Calculated properties

Within RPBE//rev-vdW-DF2, the reaction Ti(CH3CH(CH2)CH3)(N(CH3)2)2Cl* → Ti(N(CH3)2)2Cl* + CH3CH(CH2)CH3* on Al-terminated γ-TiAl(110) (remark: this method puts whole depositions too far uphill) is found to have a reaction energy with each species adsorbed separately of -0.81 eV. The extrinsic stacking fault on (111) in Rh in Fm-3m was studied in r2SCAN (remark: rough), where its normal displacement across the fault (positive for expansion) equals 0.00 Å. manganese-doped Hf0.5Zr0.5O2 in the polar Pca2_1 phase, Mn on 3.12% of cation sites with compensating V_O on 1.56% of O sites (unstressed, a single quasi-random Zr16Hf15MnO63 supercell, uniform P reversal in which polar and spacer layers trade places) was studied in PBEsol (remark: the same calculation in r2SCAN+rVV10 missed its lab check; another path to the same state is lower; real films switch at far lower fields), where its intrinsic coercive field from max. dE/dP along the path, forward switching equals 16.9 MV/cm and its homogeneous-switching coercive field from the path's steepest slope, backward equals 14.3 MV/cm. Within HSE06 ΔSCF, an Al atom (bonded to 6 O at 1.84 to 2.25 Å; 3.1 Å into the amorphous Al2O3 from the interface) in a stack of cation-terminated In0.5Ga0.5As(001)/Al2O3 heterostructure (remark: atoms' shifts narrowly missed their lab check; one small model of the interface; the alloy is an ordered stand-in; the frozen core made Al's shifts 12% off in test molecules) is found to have an Al 2p BE shift (reference: mean peak position inside the amorphous Al2O3 film) of -0.03 eV. gaseous CF2=CH (name: 2,2-difluorovinyl radical) was studied in binary-encounter-Bethe (BEB) theory on Hartree-Fock orbitals with an ωB97M-V threshold (remark: not checked against measurements), where its electron-impact ionization rate constant (Maxwellian EEDF, Te = 2 eV) equals 5.7e-17 m³/s, its electron-impact ionization rate constant (Maxwellian EEDF, Te = 3 eV) equals 5.3e-16 m³/s, its electron-impact ionization rate constant (Maxwellian EEDF, Te = 5 eV) equals 4e-15 m³/s and its electron-impact ionization rate constant (Maxwellian EEDF, Te = 10 eV) equals 2.6e-14 m³/s. Within LDA on r2SCAN+rVV10 geometries, an unsupported (110) nanosheet comprising 8 cationic layers of m-Hf0.5Zr0.5O2 (P21/c) (Hf/Zr alternating plane by plane, after adsorption of 3 H2O per side per 38 Å² cell) (remark: not checked against measurements; sensitive to the arrangement of H) is found to have an absolute value of the vacuum-level discontinuity across the film of 0.08 eV. Within rev-vdW-DF2//r2SCAN+rVV10, the reaction O-H* + HfI4 → O-HfI3* + HI at a full inhibitor layer of aniline (bound by aniline + OH* → C6H6N* + H2O; 4.2 per nm²) on amorphous HfO2 surface bearing 6.7 OH groups per nm² (1.19 nm² supercell) (remark: not checked against measurements; a higher saddle may lie on the way; one patch of a glass that a learned potential made) is found to have an apparent barrier (transition state vs. separated reactants) of 2.35 eV, a reaction barrier from the adsorbed state of 2.84 eV and a TS energy on the inhibited surface relative to that on the uninhibited surface, each at its best site of 4.08 eV. Within ωB97M-V//ωB97X-D3(BJ), the gas-phase dissociative electron attachment e⁻ + SiMe(vinyl) → SiMe⁻ + C2H3 (remark: not checked against measurements) is found to have a 0 K thermochemical limit for the reaction of 3.00 eV. Within RPBE//r2SCAN+rVV10, the reaction Ga* + BBr3(g) → [1 B in Ga's place]* + GaBr3(g) at a top Ga atom (originally bonded to 3 O) on bare β-Ga2O3(010) (1.37 nm² cell) (remark: not checked against measurements; the surface is metastable, as it has a lower form) is found to have a reaction energy ΔE of the surface conversion of -3.29 eV. Within ωB97M-V/SMD//B3LYP-D4, the first transition state in the aqueous cleavage of the Si-H bond of Si-H on the dimer of a nine-atom cage cut from Si(100) and capped with H (a cluster model of silicon) by F⁻ (3 further explicit waters, etchant at 1 mol/L, associative path; at this point: Si-O forms and 2 H transfers) is found to have a Wiberg index of the scissile Si–H bond to the leaving group of 0.92, an intrinsic atomic orbital partial charge on the central silicon atom of 0.27 e, an IAO charge on the leaving H of -0.12 e and a bond order (Wiberg) of the nascent Si–O bond of 0.22. Within r2SCAN+rVV10, monoclinic (P21/c) ZrO2 (stress-free) is found to have a Bader charge of Zr (average) of 2.68 e and a Bader charge of O (average) of -1.34 e. Within PBE0-D3(BJ)//ωB97X-D3(BJ), dissociative electron attachment to gas-phase AsCl2(SH) producing AsCl2⁻ and SH (remark: not checked against measurements; a ground state's spin is unsure) is found to have a 0 K thermochemical limit for the reaction of 0.83 eV. A C atom (bonded to O and Ru, and to 2 Ru and Al of the surface; one of 3 alike) of intact adsorbed tricarbonyl(2,3-dimethylbutadiene)ruthenium on bare RuAl(110) (coverage 1.00 per nm²) was studied in PBEsol ΔSCF on r2SCAN+rVV10 geometries (remark: not checked against measurements; at best metastable, as a reacted form is lower), where its C 1s core-level shift (CLS), vacuum-referenced by adding the adsorbate-free surface's work function, from the C with bonded neighbors O and Ru in gaseous Ru(dmbd)(CO)3 equals -2.61 eV. Within B2GP-PLYP-D3(BJ)//ωB97X-D3(BJ), the gas-phase ion-pair formation e⁻ + Si2H5(NiPr2) → SiH3SiH2N(CH(CH3)2)CHCH3⁺ + CH3⁻ + e⁻ (parent molecule: (diisopropylamino)disilane) (remark: not checked against measurements) is found to have a 0 K thermochemical limit for the reaction of 8.35 eV. A substitutional ruthenium impurity at the gallium site in zinc-blende gallium(III) arsenide in F-43m, No. 216 (net magnetization 1 μB (q = 0), 2 μB (q = -1)) was studied in HISS (remark: the spin is unsure; this method missed its lab check), where its charge-state transition level (0/-1) referenced to the VBM equals 1.08 eV and its charge-state transition level (0/-1) under the CBM equals 0.64 eV. Within ωB97X-D3(BJ), gaseous Fe(PF3)⁺ (quartet, cation of: (trifluorophosphine)iron) is found to have a Fe–P distance of 2.253 Å. Within rev-vdW-DF2, an ordered monolayer of the thiol C10H5F17S (R-SH → RS* + ½ H2, R = 1H,1H,2H,2H-perfluorodecyl) on (110) face of bare tantalum (coverage 3.72 molecules nm⁻², 2 per surface cell) (remark: not checked against measurements) is found to have a reaction energy per molecule relative to the uncoated surface and gas-phase molecules (negative = favorable) of -3.47 eV, an area-normalized reaction energy with respect to the uncoated substrate and the vapor (negative values favorable) of -12.9 eV/nm² and a work function of the unfunctionalized surface of 5.06 eV. H_i in a-In-Ga-Zn-O (In:Ga:Zn = 1:1:2) (model 1 (162 atoms/cell)) was studied in r2SCAN + transition-state theory (remark: a learned potential made the glass; the activation energy is too high, to judge by measurements), where its Ea(D) of the defect (q = +1, 100–400 °C) equals 1.14 eV and its log10 of the Arrhenius prefactor of the diffusivity in cm²/s for charge +1 between 100 and 400 °C equals -2.0. the gas-phase dissociation Al(SH) → Al + SH was studied in r2SCAN-D4//ωB97X-D3(BJ) (remark: not checked against measurements), where its bond dissociation energy at 0 K equals 3.81 eV. Sn on Se's site in gamma-InSe in R3m (on the 3a site with 3 In neighbours at a mean 2.65 Å) was studied in DD-RSH-CAM (remark: a further charge may be stable), where its highest stable defect charge state equals 0.00 e. A free-standing 1.58 nm diameter [2-1-10] nanowire of MoP in P-6m2 (44 atoms per repeat, as Mo22P22) was studied in PBEsol + non-self-consistent spin-orbit coupling on rescaled r2SCAN geometries (remark: functionals differ widely on its moments), where its density of states at the Fermi level equals 0.624 states/(eV atom). Ag-for-B substitution in a suspended h-BN monolayer was studied in r2SCAN+rVV10 (remark: the carrier is lower when delocalised; such values missed their lab check), where its charge-state transition level (+1/0) referenced to the VBM equals -0.68 eV and its charge-state transition energy E(+1/0) on the absolute vacuum scale equals -6.72 eV. pseudomorphic Ti on Pt(100) was studied in r2SCAN+rVV10 (remark: this method missed its lab check on wetting), where its energy change per atom on transferring metal from its unstrained bulk to monolayer 1 (negative when it wets) equals -1.20 eV, its per-atom energy of added monolayer 2 with the unstrained bulk metal as zero equals -0.16 eV, its per-atom energy of added monolayer 3 with the unstrained bulk metal as zero equals 0.03 eV, its change in surface energy on adding the first monolayer, relative to the bulk metal equals -2.50 J m⁻², its average energy per atom to desorb the whole first monolayer as free atoms equals 6.08 eV and its energy per film atom to move the first monolayer from on top of the substrate to just below its top layer equals -1.75 eV. Al substituting for Co at the coincidence interface of Si-terminated CoSi2(111) with N-terminated WC-type TaN(0001) (substituting for Co 0.4 Å from the interface plane, one solute atom per 0.86 nm², matched at 7:12 surface cells, rotated by 10.9°, TaN strained by -2.2% and -2.2%) was studied in r2SCAN (remark: not checked against measurements; an idealized interface, with no sites tried inside the TaN; a lower structure may exist; the clean interface may be only metastable; the solute relaxes over 1 Å off that site), where its segregation energy E_seg (zero: solute substituting in bulk CoSi2, negative: bound) equals -1.99 eV.